Calculated properties

Task: estimate the r2SCAN ΔSCF on HSE06 geometries result for a Si atom (bonded to 3 O at 1.61 to 1.67 Å and 1 C at 1.85 Å; 0.9 Å into the amorphous SiO2 from the interface at the C face (000-1) of 4H-SiC) in a stack of model 4 of the polar SiO2/4H-SiC interfaces (remark: atoms' shifts narrowly missed their lab check; one small model of the interface; the frozen core made Si's shifts 12% too large in test molecules; includes this model's interface dipole).
Answer: core-level Si 2p binding-energy shift (relative to the mean line inside the 4H-SiC) 1.85 eV

Task: estimate the optB86b-vdW on r2SCAN geometries result for Ag migration by the vacancy mechanism in TiAlN2 (space group I41/amd) (an ordered alloy, on N's site, paired with a vacancy of N) (remark: not checked against measurements).
Answer: solute-vacancy binding energy (positive if they attract) 0.94 eV

Task: estimate the PBE0-D3(BJ)//ωB97X-D3(BJ) result for gas-phase negative ion formation via e⁻ + WH2F3 → WHF3 + H⁻ (remark: not checked against measurements).
Answer: thermochemical threshold energy at 0 K 1.52 eV

Task: estimate the rev-vdW-DF2//r2SCAN+rVV10 result for the removal of one surface atom as InF3(g) on initially bare bixbyite In2O3(111), after adsorbing 5.1 HF per nm² (1.78 nm² cell) (remark: not checked against measurements; a rebuilt layer, which a real surface needn't reach; an upper bound).
Answer: removal energy (at the easiest site found, with any ligands taken from the surface) 4.09 eV

Task: estimate the DFT (PBEsol) result for the band of the rock of CH3 bonded to Si (the 2nd highest in wavenumber of 4 such; one mode per cell) at the reacting site after the step O-H* + SiMe3Cl → O-SiMe2Cl* + CH4 on α-cristobalite SiO2(101) with 4.9 single silanols per nm² (1.6 nm² cell) (remark: not checked against measurements; the product may have lower forms; rough, from few k-points).
Answer: infrared intensity (per cell, summed over both in-plane directions) 160 km/mol

Task: estimate the transition-state theory on rev-vdW-DF2//r2SCAN+rVV10 result for the reaction C2H5O* + H2O → EtOH + OH* at a full inhibitor layer of ethanol (bound by EtOH → C2H5O* + ½ H2; 6.7 per nm²) on clean (110) surface of tungsten (1.48 nm² surface unit cell, gas-phase pressure of 10 Pa) (remark: r2SCAN+rVV10 missed its lab check on layers' densities and losses; includes a rearrangement of the surface; the loss may only thin the layer).
Answer: log10 of the net rate per site in s⁻¹, ignoring competing reactions (150 °C) 4.2, log10 of the net rate per site in s⁻¹, ignoring competing reactions (250 °C) 3.6, log10 of the net rate per site in s⁻¹, ignoring competing reactions (350 °C) 3.0 and log10 of the net rate per site in s⁻¹, ignoring competing reactions (450 °C) 2.7

Task: estimate the rev-vdW-DF2//r2SCAN+rVV10 result for the reaction MoF6 → MoF6* (between the inhibitors) at a full inhibitor layer of bis(dimethylamino)dimethylsilane (bound by SiMe2(NMe2)2 → SiC4H12N* + C2H6N*; 1.1 per nm²), less one molecule per cell, on bare TiN(100) surface (simulation cell cross-section 1.78 nm²) (remark: not checked against measurements; a lower path may exist; the top may be a constrained point on the way into the layer).
Answer: transition-state energy (relative to the separated reactants) -1.47 eV and activation barrier (from the adsorbed state) 3.02 eV

Q: What does harmonic transition-state theory on optB88-vdW//rev-vdW-DF2 give for the conversion of PtF6* + SiI3* into PtF5* + SiFI3* on the Si-terminated PtSi(011) slab (bulk cell with b < a < c) (remark: the same calculation in rev-vdW-DF2 missed its lab check on barriers; a pose with a barely broken bond is lower; no saddle, as the path falls straight to the products; further bonds break past the saddle)?
A: The log10 of the forward rate constant in s⁻¹ (200 °C, per site at unit coverages) is 13.0, the log10 of the forward rate constant in s⁻¹ (300 °C, per site at unit coverages) is 13.1, the log10 of the forward rate constant in s⁻¹ (400 °C, per site at unit coverages) is 13.1 and the log10 of the backward rate constant in s⁻¹ (300 °C, per site at unit coverages) is 3.4.

Task: estimate the B2GP-PLYP-D3(BJ)//ωB97X-D3(BJ) result for the gas-phase dissociative ionization e⁻ + C2H3F → CHF=CH⁺ (rearranged) + H + 2 e⁻ (parent molecule: fluoroethylene) (remark: this method's mean absolute error is over its lab check's limit).
Answer: thermochemical threshold energy at 0 K 13.50 eV

Q: What does r2SCAN meta-GGA give for vacancy-compensated Gd-doped Pca2₁ Hf0.5Zr0.5O2, Gd on 6.25% of cation sites and vacancies on 1.56% of O sites ((111) thin film under +3% biaxial strain, one quasirandom Hf15Zr15Gd2O63 supercell) (remark: not checked against measurements; 4f levels left out)?
A: The calculated band gap (counting any defect levels) is 3.91 eV.

Task: estimate the RPBE//rev-vdW-DF2 result for CC(O)CC(CF2)O adsorbate on the aluminum-terminated (001) face of θ-CuAl2 (remark: the same calculation in rev-vdW-DF2 missed its lab check; the surface itself rearranges).
Answer: formation energy (against CH4(g), H2O(g), HF(g) and H2(g)) 9.93 eV

Task: estimate the CCSD(T)//ωB97X-D3(BJ) result for gas-phase negative ion formation via e⁻ + SeHF → SeH + F⁻ (remark: not checked against measurements).
Answer: thermochemical threshold energy at 0 K -0.07 eV

Task: estimate the RPA+rSE@PBEsol//r2SCAN+rVV10 result for GaMe3 adsorbed on Si(100)-(2×1), with one OH and one H on each dimer, and every OH on the same side of the row (coverage 0.85 per nm², intact) (remark: not checked against measurements).
Answer: adsorption energy (negative if bound) -0.91 eV

Task: estimate the HSE06 on r2SCAN geometries result for an O atom (bonded to 2 Ga and 1 Zn; 3.94 Å from the defect) at an O vacancy (charge +2; the missing O was bonded to 1 In, 1 Ga and 1 Zn; nearest metals Zn at 1.9 Å, In at 2.2 Å, Ga at 2.5 Å, Ga at 3.2 Å and Ga at 3.3 Å) in amorphous InGaZnO4 with a low mass density of 4.75 g cm⁻³ (remark: such values missed their lab check; a learned potential made the glass).
Answer: quadrupole coupling C_Q of ¹⁷O 4.35 MHz

Q: What does ωB97M-V//ωB97X-D3(BJ) give for dissociative electron ionisation of an isolated CF3CHFCF3 molecule giving neutral CF3CHCF3, F⁺ and 2 outgoing electrons (parent molecule: 1,1,1,2,3,3,3-heptafluoropropane)?
A: The thermochemical threshold energy at 0 K is 22.09 eV.

Q: What does DFT (PBEsol) give for rock-salt titanium(IV) carbide (structure optimized with r2SCAN)?
A: The product ρλ of resistivity and mean free path (constant mean free path) is 23.5 ×10⁻¹⁶ Ω m².

Q: What does r2SCAN ΔSCF give for an O atom (neighbours Ga at 1.89 Å (which has 5 O), In at 2.11 Å (4 O), In at 2.42 Å (6 O), In at 2.61 Å (6 O); 2.82 Å from the defect) at an O vacancy holding one H (charge -1; as H on metal; the missing O was bonded to 2 In, 1 Ga and 1 Zn; nearest metals In at 1.8 Å, In at 1.9 Å, In at 2.7 Å, In at 3.3 Å and Ga at 3.6 Å) in a-InGaZnO (In:Ga:Zn = 5:1:3) (remark: not checked against measurements; a learned potential made the glass; it may ionize in a larger cell; metals trap two of the electrons, and in HSE06 such forms are almost never as stable as charge +1; without the cell's charged background, about 0.2 eV higher per unit of positive charge)?
A: The core-level O 1s binding-energy shift (relative to its element's mean in the defect-free film) is -1.11 eV.

Q: What does ωB97M-V/SMD//B3LYP-D4 with 12 explicit outer waters give for aqueous [Co(H2NSO3)(H2O)5]⁺ (octahedral, quartet, ligand bound by 1 amide N; ligand, in any protonation state: sulfamate)?
A: The total intrinsic atomic orbital charge on the outer waters is 0.41 e.

Q: What does CCSD(T)//ωB97X-D3(BJ) give for the unimolecular decomposition of HOI(g) to OH(g) and I(g) (remark: not checked against measurements)?
A: The bond dissociation energy at 0 K is 2.01 eV.

Q: What does scalar-relativistic r2SCAN give for a pair of neutral Na and Ge atoms in vacuum (spin-polarized (unrestricted), lowest state found)?
A: The net number of unpaired spins (1 Å apart) is 1, the net number of unpaired spins (1.1 Å apart) is 1, the net number of unpaired spins (1.2 Å apart) is 1, the net number of unpaired spins (1.3 Å apart) is 3, the net number of unpaired spins (1.4 Å apart) is 3 and the net number of unpaired spins (1.5 Å apart) is 3.

Q: What does RPBE give for a regular Hf-O bond near the interface of amorphous HfO2 on amorphous In3GaZn2O8 (1.7 Å into the amorphous HfO2 from interface 1, total charge 0, reaction: among the atoms of Hf-O + H2, a step that breaks Zn-O and H-H and forms In-H, Zn-O and O-H) (remark: one path at one site in one model; a more direct path may be much lower; not checked against measurements)?
A: The energy of the transition state relative to the neutral site alone and H2 in the gas is 1.11 eV.

Task: estimate the RPBE + transition-state theory with a kT/h prefactor result for a near-interface N-Si2 dangling bond in the Si4O5N2/Si(001) system (3.7 Å into the amorphous Si4O5N2 from interface 2, total charge 0, reaction: N-H + H′2 → N-H′ + HH′) (remark: one path at one site in one model; not checked against measurements).
Answer: log10 of the zero-point-corrected forward rate per second (at 125 °C) -28.2, log10 of the zero-point-corrected forward rate per second (at 400 °C) -11.2, log10 of the zero-point-corrected reverse rate per second (at 125 °C) -24.3 and log10 of the zero-point-corrected reverse rate per second (at 400 °C) -8.9

Q: What does B3LYP-D4/C-PCM give for the first intermediate in the aqueous cleavage of the Si-N bond of SiF3-NHSiH3 (a cluster model of silicon nitride) by H2F3⁻ (3 further explicit waters, etchant at 1 mol/L, associative path; at this point: adduct)?
A: The Si-N distance (bond to the leaving group) is 1.731 Å.

Task: estimate the ωB97M-V//PBE0-D3(BJ) result for the gas-phase reaction ZnI2 + HF → ZnFI + HI (remark: not checked against measurements; the saddle lies below the separated products; the barrier from the reactants' complex may be much higher).
Answer: activation enthalpy at 298 K (one step, from separated reactants) 61.5 kJ/mol, Gibbs energy of activation at 298 K and 1 bar (one step, from separated reactants) 95 kJ/mol, Gibbs energy of activation at 500 K and 1 bar (one step, from separated reactants) 118 kJ/mol and Gibbs energy of activation at 700 K and 1 bar (one step, from separated reactants) 140 kJ/mol